interstitial oxygen in amorphous indium gallium zinc oxide (In:Ga:Zn = 10:1:1), at a site where it rests at charge 0 as a peroxide ion, with O bonded to In at 2.13 Å, In at 2.20 Å, and O bonded to In at 2.14 Å, In at 2.29 Å, In at 2.47 Å, Fermi level at the conduction band minimum, against ½O2 | r2SCAN meta-GGA (remark: a learned potential made the glass; not checked against measurements, and a related check on crystals missed; one site in one model) | energy required to form the defect in charge state 0: 0.93 eV | energy required to form the defect in charge state -2: -0.43 eV
NH2NH adsorbed on CH2CHCH2-precovered Mo(110) with 2.7 CH2CHCH2 per nm², surface cell area 1.12 nm² | r²SCAN+rVV10//rev-vdW-DF2 (remark: the same calculation in rev-vdW-DF2 missed its lab check on clean surfaces) | formation energy referenced to gas-phase NH3 and H2: 0.09 eV | ΔΔE_ads vs. clean surface (positive = weaker binding): 0.44 eV
Ru(Me-amd)(CO)2 adsorbed on Ru(0001), Me-amd: N,N'-dimethylacetamidinate | r²SCAN+rVV10//rev-vdW-DF2 (remark: the same calculation in rev-vdW-DF2 missed its lab check) | formation energy referenced to solid Ru and gas-phase CH4, NH3, H2O and H2: 5.92 eV
F on O's site in amorphous In-Zn oxide (In:Zn = 1:5), at an O site originally bonded to Zn at 1.93 Å, Zn at 1.99 Å, Zn at 2.04 Å, Zn at 2.07 Å, Fermi level at the conduction band minimum, against ½F2 and ½O2 | HSE06 hybrid DFT (remark: a learned potential made the glass; not checked against measurements; one site in one model; in a larger cell the conduction band may take its electrons) | energy required to form the defect in charge state -1: 0.99 eV
vacant O site near the boundary between non-crystalline SiO2 and non-crystalline InGaZnO4, a-SiO2 side, 4.3 Å from interface 2, site with 2 Si nearest neighbors, Fermi level at the valence band maximum of a-InGaZnO4, O2 molecule reference | HISS (remark: one site in one model; not converged with the cell's size; not checked against measurements) | formation energy of the +1 charge state: 3.98 eV
CH2CH adsorbed on CH-precovered Rh(111) with 4.0 CH per nm², surface cell area 1.01 nm² | r²SCAN+rVV10//rev-vdW-DF2 (remark: the same calculation in rev-vdW-DF2 missed its lab check on clean surfaces; the slab's lower magnetic state isn't used) | formation energy referenced to gas-phase CH4 and H2: 1.78 eV | ΔΔE_ads vs. clean surface (positive = weaker binding): 0.19 eV
N on O's site in amorphous InGaZnO4 of low density (4.75 g/cm³), at an O site originally bonded to Ga at 1.80 Å, Zn at 1.91 Å, Zn at 2.10 Å, Fermi level at the conduction band minimum, against ½N2 and ½O2 | HSE06 (relaxed in HSE06) (remark: a learned potential made the glass; not checked against measurements, and a related check on crystals missed; one site in one model) | energy required to form the defect in charge state +1: 5.90 eV | energy required to form the defect in charge state 0: 4.45 eV | energy required to form the defect in charge state -1: 3.89 eV
CHOH on the Al/Rh-terminated (110) surface of RhAl | RPBE//rev-vdW-DF2 (remark: the same calculation in rev-vdW-DF2 missed its lab check) | formation energy w.r.t. CH4(g) + H2O(g) + H2(g): 2.19 eV